First-principles data

r2SCAN run on LuAuAl in P-62m finished: volume = 20 Å³/atom
r²SCAN+rVV10 run on Na4Si5O12 in Ima2 finished: volume = 13 Å³/atom
PBE run on CePdZnIn in F-43m finished: volume = 21 Å³/atom
r²SCAN+rVV10 run on Si2As2O7 in P321 finished: volume = 16 Å³/atom